SnCl₂F (I4/mmm, No. 139), at 6 GPa by HSE06 → theoretical E_gap 1.4 eV